Computed values

Q: What does HISS give for tungsten-site chromium in C14 Be₂W in P6₃/mmc (1 in every 12 substituted)?
A: The electronic DOS in a window of about ±0.4 eV centered on the Fermi energy is 0.158 states/eV per atom.

Q: What does r2SCAN+D3(BJ) give for intermetallic Mg₃TiRh₄ in P4/mmm?
A: The electronic DOS in a window of about ±0.4 eV centered on the Fermi energy is 0.377 states/eV per atom.

Q: What does HSE give for a neutral zinc monovacancy (4-fold site) in intermetallic BaZn₃Ga in I4mm (25-site supercell)?
A: The electronic DOS in a window of about ±0.4 eV centered on the Fermi energy is 0.452 states/eV per atom.

Task: estimate the r2SCAN+rVV10 result for tantalum-site tungsten in intermetallic Ta₂CrMn₃ in R3̄m (1 in every 8 substituted) (remark: doubtful).
Answer: electronic DOS in a window of about ±0.4 eV centered on the Fermi energy 0.741 states/eV per atom, spin polarization near the Fermi level 20.44 %, net spin magnetization integrated over the cell 18.77 Bohr magnetons and maximum site-projected spin moment 2.296 Bohr magnetons

Task: estimate the HSE result for platinum-site silver (next to 2 Al, 4 Pt, 4 Sc and 1 Si) in Sc₂Pt₄AlSi (scandium platinum aluminum silicide) in Amm2 (1 in every 24 substituted).
Answer: substitutional energy 1.90 eV

Task: estimate the r²SCAN result for the (100) surface plane of intermetallic HfPd₂Cu in I4/mmm (slab thickness = 5.9 Å).
Answer: surface energy 2.15 J/m²

Q: What does HSE give for Ba substituting for La (site 2 of 2) in La2YScO6 in R3 (1 in 6)?
A: The substitutional energy is 5.05 eV.

Q: What does r²SCAN give for a neutral strontium monovacancy (15-fold site) in intermetallic Sr₃Zn₃Al in P1̄ (28-site supercell)?
A: The average outward breathing displacement of the defect's nearest neighbours is -0.102 Å and the largest host-atom relaxation distance is 1.413 Å.

Q: What does PET-MAD-S 1.6 (machine-learned potential) give for In2AgAuAs4 in P-1 (remark: doubtful: it relaxed to a cell whose proportions differ from the given one's by over 8%)?
A: The V/N is 22.8 Å³ per atom.

Q: What does HSE give for the (001) surface plane of Pb₂CdS₃ (lead cadmium sulfide) in Cmcm (slab thickness = 5.8 Å)?
A: The ionization energy is 5.02 eV.

Q: What does r²SCAN give for Sr₃ZnTa₂O₉ (strontium zinc tantalum oxide) in P3̄m1?
A: The V/N is 13.0 Å³ per atom.

Q: What does r2SCAN+rVV10 give for a neutral boron monovacancy in ScIrCoB₂ (scandium iridium cobalt boride) in I4̄m2 (25-site supercell)?
A: The electronic DOS in a window of about ±0.4 eV centered on the Fermi energy is 0.533 states/eV per atom.

Task: estimate the PET-OMAD-S (machine-learned potential) result for indium-site zinc (9-fold site) in La₅In₃O (lanthanum indium oxide) in Fmmm (1 in every 12 substituted).
Answer: substitutional energy 0.65 eV

Q: What does LDA give for a neutral indium monovacancy in Y₄InSe₃ (yttrium indium selenide) in I4/mmm (32-site supercell)?
A: The electronic DOS in a window of about ±0.4 eV centered on the Fermi energy is 0.406 states/eV per atom.

Task: estimate the r²SCAN result for neutral cobalt on the hafnium site in intermetallic HfRh₂Co in P4/mmm (32-site supercell).
Answer: electronic DOS in a window of about ±0.4 eV centered on the Fermi energy 0.662 states/eV per atom, spin polarization near the Fermi level -41.39 %, net spin magnetization integrated over the cell 23.33 Bohr magnetons and maximum site-projected spin moment 2.296 Bohr magnetons

Task: estimate the r²SCAN result for intermetallic CoRu₃Ni₂Ga₆ in I4mm.
Answer: electronic DOS in a window of about ±0.4 eV centered on the Fermi energy 0.417 states/eV per atom